Calculated properties

CdMg2S3SeZn (space group Cm) was studied in r2SCAN+D3(BJ), where its effective mass of electrons equals 0.22 m0.
Within r²SCAN, GaInN4Sc2 (space group Amm2) is found to have a static k value of 11.9.
Ba2O6SSr (space group Fm-3m) (P = 4.5 GPa) was studied in HSE06, where its computed direct band gap equals 5.767 eV.
Within HISS, LiAgO (space group Cmmm) (remark: doubtful: the cell and its end members may not have kept one structure) is found to have an E_mix (ref. Li2O and Ag2O, both P42/mnm) of -22.02 meV/atom.
Experimentally, LuO4V (I41/amd) has a band gap of 3.8 eV (single crystal). zircon-type LuO4V (space group I41/amd) was studied in HSE06, where its computed band gap Eg equals 4.59 eV.
Within LDA, ordered Cs0.75K0.25H (space group Cmmm) is found to have a Debye temperature from elastic constants of 174.6 K.
Ca4Cl5P (space group C2/m) (at the lattice parameters of Ca4PBr5) was studied in HSE06, where its computed band gap Eg equals 3.13 eV.
Within SCAN+rVV10, HfNb2Se6 (space group P-31m) is found to have a formation energy from the elements of -1.05 eV atom⁻¹.